The band of the Si-O stretch of OH bonded to Si (one mode per cell) at the reacting site after the step La-O-H* + Hf(NMe2)4 → La-O-Hf(NMe2)3* + HNMe2 (earlier: LaCp3 binds at O-H and loses Cp as CpH, then H2O replaces the grafted group's Cp with OH, releasing CpH (twice)) on hydroxylated α-cristobalite SiO2(101) (single silanols, 4.9 OH/nm²) (1.6 nm² supercell) was studied in r²SCAN+rVV10 (remark: other bonds also changed, which the equation doesn't show; the product may have lower forms), where its mean length of the stretching bonds equals 1.641 Å, its Cartesian force constant between the bond's two atoms (along the bond) equals 24.4 eV/Å² and its share of the named motion in the band equals 79 %.